* tungsten tantalum boride (W2TaB2) in P4/mbm, tetragonal: PBEsol density of states within about 0.2 eV of the Fermi energy 0.483 states/eV per atom, Voigt–Reuss–Hill shear modulus 190.1 GPa, Young's modulus (Voigt–Reuss–Hill average) 476.8 GPa, single-crystal elastic constant C11 592.5 GPa, single-crystal elastic constant C12 167.7 GPa, single-crystal elastic constant C13 209.1 GPa
* intermetallic BaAu in R-3m, rhombohedral, constrained to the BaIr lattice: PBEsol (remark: doubtful) density of states within about 0.2 eV of the Fermi energy 0.716 states/eV per atom, avg. Fermi velocity vF 2.763 10⁵ m/s, polarization-averaged intraband plasma energy 1.913 eV, unscreened plasma frequency along c 2.438 eV
* ordered Zr0.5Ti1.5Ge in I4mm, tetragonal: HSE06 density of states within about 0.2 eV of the Fermi energy 0.752 states/eV per atom
* tungsten arsenide (WAs2) in P6_422, hexagonal: HSE06 density of states within about 0.2 eV of the Fermi energy 0.383 states/eV per atom
* zirconium zinc nitride (Zr3ZnN) in Pm-3m, cubic: WC density of states within about 0.2 eV of the Fermi energy 0.536 states/eV per atom
* CaIr3B in Pm-3m: HSEsol density of states within about 0.2 eV of the Fermi energy 0.297 states/eV per atom
* tantalum vanadium nitride (TaV2N3) in R32, rhombohedral, constrained to the TaW2N3 lattice: r2SCAN+SOC density of states within about 0.2 eV of the Fermi energy 0.072 states/eV per atom
* ordered Ge0.5Si1.5C3 in Cm, monoclinic, P = 10 GPa: r2SCAN density of states within about 0.2 eV of the Fermi energy 0.139 states/eV per atom